Calculated properties

Calculations on RbIBr3 (Pmmn) with r2SCAN+rVV10 yield an E_form of -0.8 eV/atom.
With r²SCAN, we obtain for AuAgBr2F3 (P-1) an E_form of -0.8 eV/atom.